DFT results

r2SCAN+rVV10 run on Na2MnHf2Te6 (C2/m) finished: nearest neighbours (Hf–Te) = 2.88 Å, nearest neighbours (Mn–Te) = 2.92 Å, nearest neighbours (Na–Te) = 3.16 Å
r²SCAN run on YFe2Al (Pmma) finished: nearest neighbours (Fe–Fe) = 2.44 Å, nearest neighbours (Fe–Al) = 2.56 Å, nearest neighbours (Y–Fe) = 2.85 Å
r2SCAN+rVV10 run on Ba6SbSe2I3 (C2/m) finished: nearest neighbours (Ba–Se) = 3.27 Å, nearest neighbours (Ba–Sb) = 3.35 Å, nearest neighbours (Ba–I) = 3.54 Å
r2SCAN+rVV10 run on La6SnSe5 (C2/m) finished: nearest neighbours (La–Se) = 3.04 Å, nearest neighbours (La–Sn) = 3.14 Å
r2SCAN+rVV10 run on CrRuSb6 (C2/m) finished: nearest neighbours (Ru–Sb) = 2.61 Å, nearest neighbours (Cr–Sb) = 2.70 Å
r²SCAN run on Nb4Mo11B20 (Immm) finished: nearest neighbours (B–B) = 1.79 Å, nearest neighbours (Mo–B) = 2.29 Å, nearest neighbours (Nb–B) = 2.40 Å
r2SCAN+U run on K4CeAc3O8 (R-3m) finished: nearest neighbours (Ce–O) = 2.46 Å, nearest neighbours (Ac–O) = 2.52 Å, nearest neighbours (K–O) = 2.89 Å
r²SCAN run on Ti2Ni2Zn (Immm) finished: nearest neighbours (Ni–Ni) = 2.28 Å, nearest neighbours (Ni–Zn) = 2.40 Å, nearest neighbours (Ti–Ni) = 2.46 Å
r2SCAN+U+rVV10 run on Rb2CrBr2Cl2 (Cmce) finished: nearest neighbours (Cr–Cl) = 2.39 Å, nearest neighbours (Cr–Br) = 2.61 Å, nearest neighbours (Rb–Cl) = 3.38 Å
r2SCAN+U run on Li4MnV3(PO4)4 (Pm) finished: nearest neighbours (P–O) = 1.52 Å, nearest neighbours (Li–O) = 2.09 Å, nearest neighbours (V–O) = 2.12 Å, nearest neighbours (Mn–O) = 2.13 Å
r²SCAN run on TlLa5S8 (I-4) finished: nearest neighbours (La–S) = 2.88 Å, nearest neighbours (Tl–S) = 3.11 Å
r²SCAN run on Ba3PtSn3 (C2/m) finished: nearest neighbours (Pt–Sn) = 2.71 Å, nearest neighbours (Sn–Sn) = 2.99 Å, nearest neighbours (Ba–Sn) = 3.51 Å
r2SCAN+rVV10 run on AlSe2 (C2/m) finished: nearest neighbours (Al–Se) = 2.42 Å, nearest neighbours (Se–Se) = 2.43 Å
r²SCAN run on Y6IrCu2 (Immm) finished: nearest neighbours (Cu–Cu) = 2.26 Å, nearest neighbours (Y–Cu) = 2.79 Å, nearest neighbours (Y–Ir) = 2.87 Å
r²SCAN run on Cu5O4(PO4)2 (P21/c) finished: nearest neighbours (P–O) = 1.50 Å, nearest neighbours (Cu–O) = 1.83 Å
r²SCAN run on CaRh2Sb2 (C2/m) finished: nearest neighbours (Rh–Sb) = 2.57 Å, nearest neighbours (Ca–Rh) = 3.25 Å
r²SCAN run on Zr2FeIr (P4/mmm) finished: nearest neighbours (Zr–Fe) = 2.78 Å, nearest neighbours (Zr–Ir) = 2.85 Å
r²SCAN run on La2Ga2Ge (C2/m) finished: nearest neighbours (Ga–Ga) = 2.43 Å, nearest neighbours (Ga–Ge) = 2.54 Å, nearest neighbours (La–Ga) = 3.09 Å
r²SCAN run on Hf3Ni2Pd2As4 (Pm) finished: nearest neighbours (Ni–As) = 2.37 Å, nearest neighbours (Pd–As) = 2.48 Å, nearest neighbours (Hf–As) = 2.58 Å
r²SCAN run on La2YSc (Pmmm) finished: nearest neighbours (La–Sc) = 3.44 Å, nearest neighbours (La–Y) = 3.60 Å
r²SCAN run on YAu4Sn (P6/mmm) finished: nearest neighbours (Au–Au) = 2.75 Å, nearest neighbours (Y–Au) = 3.16 Å, nearest neighbours (Y–Sn) = 3.17 Å
r²SCAN run on Sc2ZnSn (P4/mmm) finished: nearest neighbours (Sc–Sn) = 3.04 Å, nearest neighbours (Sc–Zn) = 3.04 Å
r²SCAN run on Pt5Au (C2/m) finished: nearest neighbours (Pt–Pt) = 2.77 Å, nearest neighbours (Au–Au) = 2.79 Å
r2SCAN+rVV10 run on C11H15NO3 (P-1) finished: nearest neighbours (H–O) = 0.97 Å, nearest neighbours (H–N) = 1.03 Å, nearest neighbours (C–H) = 1.08 Å, nearest neighbours (C–O) = 1.22 Å, nearest neighbours (C–N) = 1.35 Å